With r2SCAN, we obtain for orthorhombic Y$_{3}$Zn$_{3}$Ga$_{2}$ (space group Cmcm, No. 63) a mean Bader basin volume (Y) of 17.3 Å³, a mean Bader basin volume (Zn) of 22.2 Å³ and a mean Bader basin volume (Ga) of 23.7 Å³.
Calculations on monoclinic LuHfF$_{7}$ (space group P2$_{1}$, No. 4) with r2SCAN yield a mean Bader basin volume (Lu) of 11.2 Å³, a mean Bader basin volume (Hf) of 9.8 Å³ and a mean Bader basin volume (F) of 15.2 Å³.
With r2SCAN, we obtain for barite-type calcium sulfate a mean Bader basin volume (Ca) of 12.3 Å³, a mean Bader basin volume (S) of 3.2 Å³ and a mean Bader basin volume (O) of 13.8 Å³.
Calculations on EuCl3·6H2O (space group P2/c) with r2SCAN+rVV10 yield a mean Bader basin volume (Eu) of 15.0 Å³, a mean Bader basin volume (O) of 17.3 Å³, a mean Bader basin volume (H) of 2.1 Å³ and a mean Bader basin volume (Cl) of 32.7 Å³.
Calculations on Au7Al (space group Fm-3m) with r2SCAN yield a mean Bader basin volume (Au) of 18.3 Å³ and a mean Bader basin volume (Al) of 9.4 Å³.
With r2SCAN, we obtain for hexagonal Sr$_{2}$Mg$_{4}$Pt$_{3}$ (space group P$\bar{6}$2m, No. 189) a mean Bader basin volume (Sr) of 19.4 Å³, a mean Bader basin volume (Mg) of 7.6 Å³ and a mean Bader basin volume (Pt) of 44.4 Å³.
With r2SCAN, we obtain for Zr4Ta2In3N3 (space group C2/c) a mean Bader basin volume (Zr) of 14.2 Å³, a mean Bader basin volume (Ta) of 16.9 Å³, a mean Bader basin volume (In) of 24.5 Å³ and a mean Bader basin volume (N) of 11.5 Å³.
Calculations on monoclinic Sc$_{2}$TaC$_{3}$ (space group C2/m, No. 12) with r2SCAN yield a mean Bader basin volume (Sc) of 9.0 Å³, a mean Bader basin volume (Ta) of 11.1 Å³ and a mean Bader basin volume (C) of 14.3 Å³.
With r2SCAN+rVV10, we obtain for triclinic C$_{28}$H$_{40}$O$_{2}$ (space group P$\bar{1}$, No. 2) a mean Bader basin volume (C) of 9.3 Å³, a mean Bader basin volume (H) of 6.7 Å³ and a mean Bader basin volume (O) of 15.8 Å³.
With r2SCAN, we obtain for orthorhombic HfPd$_{6}$Pt$_{5}$ (space group Immm, No. 71) a mean Bader basin volume (Hf) of 11.6 Å³, a mean Bader basin volume (Pd) of 14.7 Å³ and a mean Bader basin volume (Pt) of 17.0 Å³.
With r2SCAN, we obtain for rhombohedral Mg$_{2}$MnTi$_{3}$S$_{8}$ (space group R$\bar{3}$m, No. 166) a mean Bader basin volume (Mg) of 6.4 Å³, a mean Bader basin volume (Mn) of 11.1 Å³, a mean Bader basin volume (Ti) of 9.5 Å³ and a mean Bader basin volume (S) of 28.2 Å³.
Calculations on tetragonal Mn$_{2}$MoAl (space group P4/mmm, No. 123) with r2SCAN yield a mean Bader basin volume (Mn) of 13.9 Å³, a mean Bader basin volume (Mo) of 17.3 Å³ and a mean Bader basin volume (Al) of 13.2 Å³.
With r2SCAN, we obtain for monoclinic Eu$_{5}$Ru$_{2}$O$_{12}$ (space group C2/m, No. 12) a mean Bader basin volume (Eu) of 15.4 Å³, a mean Bader basin volume (Ru) of 10.1 Å³ and a mean Bader basin volume (O) of 13.8 Å³.
With r2SCAN, we obtain for monoclinic Yb(IO$_{3}$)$_{3}$ (space group P2$_{1}$/c, No. 14) a mean Bader basin volume (Yb) of 12.2 Å³, a mean Bader basin volume (I) of 16.6 Å³ and a mean Bader basin volume (O) of 15.3 Å³.
With r2SCAN+U, we obtain for monoclinic YCrF$_{7}$ (space group P2$_{1}$/c, No. 14) a mean Bader basin volume (Y) of 11.8 Å³, a mean Bader basin volume (Cr) of 6.3 Å³ and a mean Bader basin volume (F) of 14.1 Å³.
With r2SCAN, we obtain for tetragonal CaZnGa$_{6}$ (space group P4/mmm, No. 123) a mean Bader basin volume (Ca) of 15.1 Å³, a mean Bader basin volume (Zn) of 15.8 Å³ and a mean Bader basin volume (Ga) of 20.4 Å³.
With r2SCAN, we obtain for rhombohedral Zr$_{2}$PTe (space group R3m, No. 160) a mean Bader basin volume (Zr) of 15.2 Å³, a mean Bader basin volume (P) of 23.6 Å³ and a mean Bader basin volume (Te) of 32.2 Å³.
With r2SCAN+U, we obtain for CuPtO4 (space group P21/c) a mean Bader basin volume (Cu) of 7.9 Å³, a mean Bader basin volume (Pt) of 11.6 Å³ and a mean Bader basin volume (O) of 10.6 Å³.
With r2SCAN, we obtain for BaMnN3 (space group Cmcm) a mean Bader basin volume (Ba) of 24.3 Å³, a mean Bader basin volume (Mn) of 9.6 Å³ and a mean Bader basin volume (N) of 13.7 Å³.
With r2SCAN, we obtain for monoclinic Mg$_{4}$Au$_{2}$Ga$_{5}$ (space group P2/m, No. 10) a mean Bader basin volume (Mg) of 6.3 Å³, a mean Bader basin volume (Au) of 27.8 Å³ and a mean Bader basin volume (Ga) of 24.1 Å³.
With r2SCAN, we obtain for NbCuZn (space group P21/m) a mean Bader basin volume (Nb) of 16.3 Å³, a mean Bader basin volume (Cu) of 13.3 Å³ and a mean Bader basin volume (Zn) of 13.8 Å³.
With r2SCAN+rVV10, we obtain for Rb2SrSnBr6 (space group P21/c) a mean Bader basin volume (Rb) of 29.2 Å³, a mean Bader basin volume (Sr) of 19.3 Å³, a mean Bader basin volume (Sn) of 23.2 Å³ and a mean Bader basin volume (Br) of 43.7 Å³.
With r2SCAN, we obtain for orthorhombic ordered IrGa$_{0.5}$Al$_{1.5}$ (space group Pmc2$_{1}$, No. 26) a mean Bader basin volume (Ir) of 29.2 Å³, a mean Bader basin volume (Ga) of 13.3 Å³ and a mean Bader basin volume (Al) of 5.7 Å³.
Calculations on La2CoRuGe2 (space group P-4m2) with r2SCAN yield a mean Bader basin volume (La) of 25.6 Å³, a mean Bader basin volume (Co) of 13.8 Å³, a mean Bader basin volume (Ru) of 18.2 Å³ and a mean Bader basin volume (Ge) of 22.4 Å³.
With r2SCAN, we obtain for tetragonal SrMg$_{8}$Rh$_{4}$ (space group I4/mmm, No. 139) a mean Bader basin volume (Sr) of 19.4 Å³, a mean Bader basin volume (Mg) of 8.2 Å³ and a mean Bader basin volume (Rh) of 40.1 Å³.
With r2SCAN, we obtain for Fe2RhPt (space group P4/mmm) a mean Bader basin volume (Fe) of 10.1 Å³, a mean Bader basin volume (Rh) of 16.1 Å³ and a mean Bader basin volume (Pt) of 18.0 Å³.
Calculations on monoclinic LiUBr$_{5}$ (space group C2/c, No. 15) with r2SCAN+U yield a mean Bader basin volume (Li) of 4.0 Å³, a mean Bader basin volume (U) of 20.4 Å³ and a mean Bader basin volume (Br) of 43.0 Å³.
With r2SCAN, we obtain for tetragonal TaNi$_{2}$Ir (space group P4/mmm, No. 123) a mean Bader basin volume (Ta) of 12.0 Å³, a mean Bader basin volume (Ni) of 11.3 Å³ and a mean Bader basin volume (Ir) of 17.7 Å³.
Calculations on AuSn2Sb2 (space group Pbam) with r2SCAN+rVV10 yield a mean Bader basin volume (Au) of 24.4 Å³, a mean Bader basin volume (Sn) of 24.9 Å³ and a mean Bader basin volume (Sb) of 28.0 Å³.
Calculations on orthorhombic CaAu$_{3}$Bi (space group Cmcm, No. 63) with r2SCAN yield a mean Bader basin volume (Ca) of 14.0 Å³, a mean Bader basin volume (Au) of 26.1 Å³ and a mean Bader basin volume (Bi) of 24.7 Å³.
Calculations on orthorhombic Sr$_{2}$CuZn$_{5}$ (space group Cmcm, No. 63) with r2SCAN yield a mean Bader basin volume (Sr) of 19.5 Å³, a mean Bader basin volume (Cu) of 25.8 Å³ and a mean Bader basin volume (Zn) of 20.8 Å³.
With r2SCAN, we obtain for orthorhombic VFePd$_{4}$ (space group Pmmm, No. 47) a mean Bader basin volume (V) of 10.1 Å³, a mean Bader basin volume (Fe) of 11.0 Å³ and a mean Bader basin volume (Pd) of 16.2 Å³.